Computed values

We ran transition-state theory on optB88-vdW//r²SCAN+rVV10 on the reaction Hf(OtBu)4 → Hf(OtBu)3* + OtBu* (Hf(OtBu)4 = tetrakis(tert-butoxo)hafnium) at a full inhibitor layer of butanethiol (bound by BuSH → C4H9S* + ½ H2; 6.1 per nm²) on clean (111) facet of Cu (supercell area 1.48 nm², p_gas = 10 Pa) (remark: not checked against measurements; a higher saddle may lie on the way; a product has no bond to the surface, and might desorb; a surface atom is drawn up, over an unknown barrier; an inhibitor lifts off the surface, over an unknown barrier; an unconfirmed saddle; includes a rearrangement of the surface; the inhibitors move aside, over an unknown barrier; the product can fall back, so it assumes a further step that takes 1 s; with estimated vibrations) and found that its log10(r_net / s⁻¹) per site at 150 °C, competing reactions neglected is -29.3, its log10(r_net / s⁻¹) per site at 250 °C, competing reactions neglected is -26.7 and its log10(r_net / s⁻¹) per site at 350 °C, competing reactions neglected is -24.9.

We ran transition-state theory on r²SCAN+rVV10 on the reaction HfCp(NMe2)3 → Hf(C5H5)(NMe2)2* + NMe2* (HfCp(NMe2)3 = (cyclopentadienyl)tris(dimethylamido)hafnium) at a full inhibitor layer of butylphosphonic acid (bound by BuPO3H2 → PC4H10O3* + ½ H2; 5.7 per nm²) on clean (0001) facet of Ru (supercell area 1.57 nm², p_gas = 10 Pa) (remark: not checked against measurements; a surface atom is drawn up, over an unknown barrier; from a constrained structure, not a true saddle; the final products' energy is unknown; the reference layer relaxed to a lower form; the top may be a constrained point on the way into the layer; with estimated vibrations) and found that its log10(r_net / s⁻¹) per site at 150 °C, competing reactions neglected is -76.5, its log10(r_net / s⁻¹) per site at 250 °C, competing reactions neglected is -63.2 and its log10(r_net / s⁻¹) per site at 350 °C, competing reactions neglected is -54.2.

When the reaction [C4H8O]* + Ru(chd)(CO)3 → [C4H8O]Ru(chd)(CO)2* + CO (Ru(chd)(CO)3 = tricarbonyl(1,3-cyclohexadiene)ruthenium) at a full inhibitor layer of butanal (bound by butanal → C4H8O*; 0.9 per nm²) on amorphous Si3N4 with 4.3 NH2 and 4.3 NH per nm² (1.16 nm² cell, gas at 10 Pa) is calculated with transition-state theory on rev-vdW-DF2//r²SCAN+rVV10 (remark: not checked against measurements; a structure isn't fully relaxed; from a constrained structure, not a true saddle; its edge-sharing tetrahedra may be unusually reactive; one patch of a glass that a learned potential made; the final products' energy is unknown; the slab has a lower form; with estimated vibrations), the log10(r_net / s⁻¹) per site at 150 °C, competing reactions neglected is -40.9, the log10(r_net / s⁻¹) per site at 250 °C, competing reactions neglected is -33.3 and the log10(r_net / s⁻¹) per site at 350 °C, competing reactions neglected is -28.1.

We ran transition-state theory on rev-vdW-DF2//r²SCAN+rVV10 on the reaction Hf(MeCp)2Me(OMe) → Hf(MeCp)2(OMe)* + Me* (Hf(MeCp)2Me(OMe) = methoxo(methyl)bis(methylcyclopentadienyl)hafnium) on clean (110) facet of Mo (supercell area 1.12 nm², p_gas = 10 Pa) (remark: this method missed its lab check on sticking probabilities; crowded by its periodic images; the adsorbed molecule has a nearly broken bond; with estimated vibrations) and found that its log10(r_net / s⁻¹) per site at 150 °C, competing reactions neglected is 1.2, its log10(r_net / s⁻¹) per site at 250 °C, competing reactions neglected is 3.3, its log10(r_net / s⁻¹) per site at 350 °C, competing reactions neglected is 4.0 and its log10(r_net / s⁻¹) per site at 450 °C, competing reactions neglected is 4.0.

We ran transition-state theory on optB88-vdW//r²SCAN+rVV10 on the reaction [C4H7O2]* + Ru(EtCp)2 → EtCp* + [C4H7O2]Ru(EtCp) (Ru(EtCp)2 = bis(ethylcyclopentadienyl)ruthenium) at a full inhibitor layer of butanoic acid (bound by nPrCOOH + OH* → C4H7O2* + H2O; 0.7 per nm²) on methylated amorphous SiO2 (a model of SiOCH), with 2.8 Si-CH3 and 1.4 OH per nm² (1.45 nm² cell, gas at 10 Pa) (remark: not checked against measurements; a higher saddle may lie on the way; from a constrained structure, not a true saddle; one patch of a glass that a learned potential made; the slab may have a lower form; with estimated vibrations) and found that its log10(r_net / s⁻¹) per site at 150 °C, competing reactions neglected is -28.3, its log10(r_net / s⁻¹) per site at 250 °C, competing reactions neglected is -22.1 and its log10(r_net / s⁻¹) per site at 350 °C, competing reactions neglected is -18.1.

We ran transition-state theory on HSE06-D3(BJ)//r²SCAN+rVV10 on the reaction O-H* + SiMe3(NMe2) → O-SiMe3* + HNMe2 (SiMe3(NMe2) = (dimethylamino)trimethylsilane) on hydroxylated monoclinic HfO2(-111), with 2.3 terminal OH and 2.3 bridging OH per nm² (1.31 nm² cell, gas at 10 Pa) (remark: r2SCAN+rVV10 missed its lab check on sticking probabilities; the adsorbed and transition states count from slightly different forms of the surface; the reference surface relaxed to a lower form) and found that its log10(r_net / s⁻¹) per site at 150 °C, competing reactions neglected is 1.8, its log10(r_net / s⁻¹) per site at 250 °C, competing reactions neglected is 0.9, its log10(r_net / s⁻¹) per site at 350 °C, competing reactions neglected is 0.2 and its log10(r_net / s⁻¹) per site at 450 °C, competing reactions neglected is -0.2.

When the reaction Mo(C6H6)2 → C12H11Mo* + H* (by C-H scission, on the surface's metal atoms) at a full inhibitor layer of bis(dimethylamino)dimethylsilane (bound by SiMe2(NMe2)2 → SiC4H12N* + C2H6N*; 1.1 per nm²) on TiN (100), bare (supercell area 1.78 nm², p_gas = 10 Pa) is calculated with transition-state theory on rev-vdW-DF2//r²SCAN+rVV10 (remark: not checked against measurements; a structure isn't fully relaxed; assumes that the H is carried off; from a constrained structure, not a true saddle; its electronic state is in doubt; with estimated vibrations), the log10(r_net / s⁻¹) per site at 150 °C, competing reactions neglected is -16.6, the log10(r_net / s⁻¹) per site at 250 °C, competing reactions neglected is -13.4 and the log10(r_net / s⁻¹) per site at 350 °C, competing reactions neglected is -11.2.

We ran transition-state theory on r²SCAN+rVV10 on the reaction MoO2Cl2 → MoO2Cl* + Cl* at a full inhibitor layer of acetic acid (bound by AcOH → C2H3O2* + ½ H2; 7.4 per nm²) on bare W(110) (1.48 nm² cell, gas at 10 Pa) (remark: not checked against measurements; from a constrained structure, not a true saddle; the adsorbed precursor is ionized, so this holds only at about one per cell; the inhibitors move aside, over an unknown barrier; the product can fall back, so it assumes a further step that takes 1 s; with estimated vibrations) and found that its log10(r_net / s⁻¹) per site at 250 °C, competing reactions neglected is -18.3, its log10(r_net / s⁻¹) per site at 400 °C, competing reactions neglected is -17.4 and its log10(r_net / s⁻¹) per site at 550 °C, competing reactions neglected is -16.8.